We ran r²SCAN on oxygen vacancy near the a-SiO₂/a-InGaZnO₄ interface (model 2) (in the amorphous SiO₂, 0.4 Å away from interface 1) (remark: one site in one model; shallow levels aren't counted; includes a wider rearrangement of the stack) and found that its stable charge with the Fermi level at the VBM of amorphous InGaZnO4 is 2 e and its stable charge with the Fermi level at the CBM of amorphous InGaZnO4 is 0.00 e.

We ran HSE06 on V_O–N complex near the a-Al₂O₃/a-InGaZnO₄ interface (in the amorphous Al₂O₃, 0.4 Å away from interface 2) (remark: one site in one model; shallow levels aren't counted; includes a wider rearrangement of the stack) and found that its stable charge with the Fermi level at the VBM of amorphous InGaZnO4 is 4 e and its stable charge with the Fermi level at the CBM of amorphous InGaZnO4 is -1 e.